Simulation summary

DFT-PBE run on tetragonal Sn₄TeSSe₂ [P4/mmm], 2 + 2 superlattice finished: unit-cell parameter c = 24.38 Å
DFT (LDA) run on trigonal TaWCN [P3m1], 1 + 1 superlattice (remark: doubtful) finished: unit-cell parameter c = 6.000 Å
DFT-PBE run on tetragonal SrTiO₃ [P4mm] (remark: doubtful) finished: unit-cell parameter c = 3.977 Å